DFT results

formula, space group, method, remark, result, experiment
Ag2F8Ti, "P1, no. 1", r2SCAN+U, -, maximum magnetic moment on an individual atom 0.50 Bohr magnetons; μ0M 0.00 T; energetic preference for ferromagnetism over the lowest-lying alternative ordering -25 meV per magnetic atom, -
F3Mn, "P6/m, no. 175", HSE, -, maximum magnetic moment on an individual atom 3.27 Bohr magnetons; μ0M 0.74 T, "F3Mn (monoclinic, C2/c): ordered moment = 4 μB (for Mn, 4.2 K)"
CsF4Pd, "P4/mbm, no. 127", r²SCAN, -, maximum magnetic moment on an individual atom 0.44 Bohr magnetons; μ0M 0.00 T; energetic preference for ferromagnetism over the lowest-lying alternative ordering -28 meV per magnetic atom, -
O6PuRuSr2, "I4/m, no. 87", r²SCAN, -, maximum magnetic moment on an individual atom 3.41 Bohr magnetons; μ0M 0.00 T, -
Co3Ga2Gd, "P6/mmm, no. 191", r²SCAN, the magnetic order is undecided, maximum magnetic moment on an individual atom 7.22 Bohr magnetons; μ0M 0.51 T; spin polarization ratio at the Fermi energy (absolute value) 31 %; energetic preference for ferromagnetism over the lowest-lying alternative ordering -42 meV per magnetic atom, -
BaFeSi4O10, P4/ncc, r2SCAN+U, the magnetic order is undecided, maximum magnetic moment on an individual atom 3.45 Bohr magnetons; μ0M 0.20 T, -
Mn3S2Te, "Cmcm, no. 63", r²SCAN, -, maximum magnetic moment on an individual atom 4.31 Bohr magnetons; μ0M 0.00 T; energetic preference for ferromagnetism over the lowest-lying alternative ordering -189 meV per magnetic atom, -
Fe6Ge6Li, "P6/mmm, no. 191", r²SCAN, -, maximum magnetic moment on an individual atom 2.41 Bohr magnetons; μ0M 0.00 T; spin polarization ratio at the Fermi energy (absolute value) 0.0 %; energetic preference for ferromagnetism over the lowest-lying alternative ordering -34 meV per magnetic atom, -
CuFe3Lu4O12, "P-1, no. 2", r2SCAN+U, -, maximum magnetic moment on an individual atom 3.93 Bohr magnetons; μ0M 0.16 T; energetic preference for ferromagnetism over the lowest-lying alternative ordering -93 meV per magnetic atom, -
FeMn2O3, "C2/c, no. 15", r2SCAN+U, -, maximum magnetic moment on an individual atom 4.25 Bohr magnetons; μ0M 0.00 T; energetic preference for ferromagnetism over the lowest-lying alternative ordering -62 meV per magnetic atom, -
MnO4Ti, "Pmmm, no. 47", r2SCAN+U, -, maximum magnetic moment on an individual atom 2.62 Bohr magnetons; μ0M 0.00 T; energetic preference for ferromagnetism over the lowest-lying alternative ordering -8.9 meV per magnetic atom, -
Ca4FeO5, "C2/m, no. 12", r2SCAN+U, -, maximum magnetic moment on an individual atom 3.48 Bohr magnetons; μ0M 0.00 T; energetic preference for ferromagnetism over the lowest-lying alternative ordering -15 meV per magnetic atom, -
CuF6K2Mo, "Fm-3m, no. 225", r²SCAN, -, maximum magnetic moment on an individual atom 1.70 Bohr magnetons; μ0M 0.00 T; energetic preference for ferromagnetism over the lowest-lying alternative ordering -1 meV per magnetic atom, -
F5Fe, "Cmcm, no. 63", r2SCAN+U, -, maximum magnetic moment on an individual atom 2.41 Bohr magnetons; μ0M 0.00 T; energetic preference for ferromagnetism over the lowest-lying alternative ordering -1.4 meV per magnetic atom, -
F4MgMn, "I4_1md, no. 109", r2SCAN+U+rVV10, -, maximum magnetic moment on an individual atom 4.20 Bohr magnetons; μ0M 0.00 T; energetic preference for ferromagnetism over the lowest-lying alternative ordering -10 meV per magnetic atom, -
BeMnO4Si, "Pc, no. 7", r2SCAN+U, -, maximum magnetic moment on an individual atom 4.14 Bohr magnetons; μ0M 0.00 T; energetic preference for ferromagnetism over the lowest-lying alternative ordering -8 meV per magnetic atom, -
FeMgO2, "C2/m, no. 12", r2SCAN+U, -, maximum magnetic moment on an individual atom 3.40 Bohr magnetons; μ0M 0.00 T; energetic preference for ferromagnetism over the lowest-lying alternative ordering -16.7 meV per magnetic atom, -
B2Ir3Sc, "P-62m, no. 189", r²SCAN, -, maximum magnetic moment on an individual atom 0.19 Bohr magnetons; μ0M 0.00 T; spin polarization ratio at the Fermi energy (absolute value) 0.0 %; energetic preference for ferromagnetism over the lowest-lying alternative ordering 0.0 meV per magnetic atom, -
CrFe3O6, "R3, no. 146", r2SCAN+U, -, maximum magnetic moment on an individual atom 3.91 Bohr magnetons; μ0M 0.23 T; energetic preference for ferromagnetism over the lowest-lying alternative ordering -194 meV per magnetic atom, -
Ga2Cr3O8, C2/m, r2SCAN+U, the magnetic order is undecided, maximum magnetic moment on an individual atom 2.35 Bohr magnetons; μ0M 0.66 T; energetic preference for ferromagnetism over the lowest-lying alternative ordering 0.0 meV per magnetic atom, -
Na2O6ReW, "Fm-3m, no. 225", r²SCAN, -, maximum magnetic moment on an individual atom 0.81 Bohr magnetons; μ0M 0.00 T; spin polarization ratio at the Fermi energy (absolute value) 0.0 %; energetic preference for ferromagnetism over the lowest-lying alternative ordering -135 meV per magnetic atom, -
CoCrVO7, P1, r2SCAN+U, -, maximum magnetic moment on an individual atom 2.94 Bohr magnetons; μ0M 0.00 T; energetic preference for ferromagnetism over the lowest-lying alternative ordering -9 meV per magnetic atom, -
GdNiSi2, "Cmcm, no. 63", r2SCAN+rVV10, -, maximum magnetic moment on an individual atom 7.07 Bohr magnetons; μ0M 0.00 T; spin polarization ratio at the Fermi energy (absolute value) 0.0 %; energetic preference for ferromagnetism over the lowest-lying alternative ordering -7 meV per magnetic atom, -
As2CuLiMn2, "P4/nmm, no. 129", r²SCAN, -, maximum magnetic moment on an individual atom 3.63 Bohr magnetons; μ0M 0.00 T; spin polarization ratio at the Fermi energy (absolute value) 0.0 %; energetic preference for ferromagnetism over the lowest-lying alternative ordering -283 meV per magnetic atom, -
CoGaMn8, "Pmn2_1, no. 31", r²SCAN, -, maximum magnetic moment on an individual atom 3.85 Bohr magnetons; μ0M 0.00 T; spin polarization ratio at the Fermi energy (absolute value) 0.0 %, -
KO2V, "I-42d, no. 122", GGA-PBEsol, -, maximum magnetic moment on an individual atom 1.37 Bohr magnetons; μ0M 0.38 T; spin polarization ratio at the Fermi energy (absolute value) 99 %; energetic preference for ferromagnetism over the lowest-lying alternative ordering 51 meV per magnetic atom, -
Co3Fe3MgP4, "P-6m2, no. 187", r²SCAN, the magnetic order is undecided, maximum magnetic moment on an individual atom 1.59 Bohr magnetons; μ0M 0.22 T; spin polarization ratio at the Fermi energy (absolute value) 17 %, -
Li2OsVO6, Pnn2, r2SCAN+U, -, maximum magnetic moment on an individual atom 1.13 Bohr magnetons; μ0M 0.00 T; energetic preference for ferromagnetism over the lowest-lying alternative ordering -66.4 meV per magnetic atom, -
Ba2CuGaMn2P4, "P-4m2, no. 115", r²SCAN, -, maximum magnetic moment on an individual atom 3.66 Bohr magnetons; μ0M 0.00 T; spin polarization ratio at the Fermi energy (absolute value) 11 %, -
Cs2O13V5, "I4mm, no. 107", r²SCAN, -, maximum magnetic moment on an individual atom 0.53 Bohr magnetons; μ0M 0.00 T; energetic preference for ferromagnetism over the lowest-lying alternative ordering -12 meV per magnetic atom, -
Co2Fe2H, "I4/mmm, no. 139", r²SCAN, -, maximum magnetic moment on an individual atom 2.87 Bohr magnetons; μ0M 2.28 T; spin polarization ratio at the Fermi energy (absolute value) 52 %; energetic preference for ferromagnetism over the lowest-lying alternative ordering 209.4 meV per magnetic atom, -
CdMnSe2, "Pna2_1, no. 33", r2SCAN+rVV10, -, maximum magnetic moment on an individual atom 4.24 Bohr magnetons; μ0M 0.00 T; energetic preference for ferromagnetism over the lowest-lying alternative ordering -78 meV per magnetic atom, -